WC run on LaSeH [No. 187] finished: volume = 19.2 Å³/atom
DFT-LDA run on Pt-Co-Ni compound PtCoNi6 [No. 25] finished: density of states within about 0.2 eV of the Fermi level = 1.482 states/eV per atom, spin polarisation near the Fermi level = -74.70 %, largest spin moment on one atom = 1.875 μB